DFT results

[r2SCAN+rVV10] trigonal CdAs2O6(10-11) grown on trigonal SnS2(0001): interfacial work of separation = 0.307 J/m2, minimum interfacial distance = 2.87 Å, interface dipole potential = 0.364 eV
[r2SCAN+rVV10] β-Ta2N(10-10) grown on cubic C(110): minimum interfacial distance = 2.05 Å
[r2SCAN+rVV10] film of In(101) on LaGaO3(120): metal–substrate distance = 2.06 Å
[r2SCAN+rVV10] bilayer with GeH on top of WSe2: interlayer binding energy = 10.0 meV/Å², d_int = 2.71 Å, interface dipole energy = 0.00620 eV
[r2SCAN+rVV10] fcc Pt(100) grown on rock-salt LiH(100) (remark: this method failed a lab check: work of separation): interfacial work of separation = 3.09 J/m2
[r2SCAN+rVV10] I41/amd HfSiO4(110) on P4/nmm AgLaOS(001): minimum interfacial distance = 2.23 Å, interface dipole potential = -0.0475 eV
[r2SCAN+rVV10 with HSE06 band edges] cubic BaZrO3(100) deposited on tetragonal ZnSnAs2(100), coincidence cell 2: valence band offset Ev(film) − Ev(substrate) = -2.38 eV, conduction band offset Ec(film) − Ec(substrate) = 1.65 eV
[r2SCAN with hybrid band edges] a-Al0.8Sr0.2O1.4 deposited on 4H-SiC (remark: a learned potential made the glass; this method failed a lab check: barrier for electrons): conduction band offset Ec(insulator) − Ec(semiconductor) = 0.903 eV
[r2SCAN+rVV10 with HSE06 band edges] rhombohedral Bi2Te2S(0001) deposited on orthorhombic PdP2O6(210): valence band offset Ev(film) − Ev(substrate) = 1.56 eV, conduction band offset Ec(film) − Ec(substrate) = -2.16 eV
[r2SCAN+rVV10] InSeO4H in P-1: magnetic moment per atom = 0.00 Bohr magnetons per atom
[r2SCAN+rVV10] monoclinic TiO(201) grown on hexagonal ZrB2(0001): interfacial work of separation = 4.61 J/m2, minimum interfacial distance = 2.20 Å, ΔΦ (film relative to the substrate) = -3.14 eV
[r2SCAN+rVV10] pyrite-type PdSb2(111) grown on α-B6O(0001) (remark: this method failed a lab check: work of separation): interfacial work of separation = 2.83 J/m2